We ran HSE06 at r2SCAN's lattice on Ti on Hf's site next to interstitial O in monoclinic HfO2 (P21/c) (charge +1, C1 symmetry) and found that its O–O bond length at the defect is 1.341 Å.